We ran DFT (r2SCAN) on GeHPtPu [#187] and found that its density of states at the Fermi level with spin-orbit coupling is 0.76 per eV per atom.